MgCo4O8 (C2, #5) | r2SCAN+U | calculated VBM–CBM gap 1.46 eV
CsK2BP2 (C2/c) | HSE06 hybrid DFT | calculated VBM–CBM gap 2.39 eV
Ag2PdF4 (I4/mmm) | HSE06 hybrid DFT | calculated VBM–CBM gap 3.30 eV
LiBa4U3O12 (Im-3m) | HSE06 hybrid DFT | calculated VBM–CBM gap 3.81 eV
K2ThNpTe4 (P2/m, #10) | HSE06 hybrid DFT | calculated VBM–CBM gap 0.00 eV
AuP2 (C2/c, #15) | r2SCAN meta-GGA | calculated VBM–CBM gap 0.00 eV
BaIrAs (P213, #198) | r2SCAN+rVV10 | calculated VBM–CBM gap 0.00 eV
SrAl2Si2 (P63/mmc, #194) | HSE06 hybrid DFT | calculated VBM–CBM gap 0.00 eV
Hf5Ge3N (P63/mcm, #193) | r2SCAN meta-GGA | calculated VBM–CBM gap 0.00 eV
CaAgP (F-43m) | r2SCAN meta-GGA | calculated VBM–CBM gap 0.96 eV
CaEuH2I2 (P4mm) | HSE06 hybrid DFT | calculated VBM–CBM gap 2.62 eV
AgMoO2(AsO4) (P212121, #19) | HSE06 hybrid DFT | calculated VBM–CBM gap 3.37 eV
CaFeGe2 (P21/m, #11) | r2SCAN meta-GGA | calculated VBM–CBM gap 0.00 eV
Li7Nb8O24 (P1, #1) | HSE06 hybrid DFT | calculated VBM–CBM gap 2.34 eV
rock salt potassium fluoride | GW (G₀W₀@r2SCAN) | calculated VBM–CBM gap 10.66 eV [measured: band gap = 10.8 eV (rock salt, mostly low-temperature values)]
SrPTe3 (P21/c, #14) | HSE06 hybrid DFT | calculated VBM–CBM gap 1.85 eV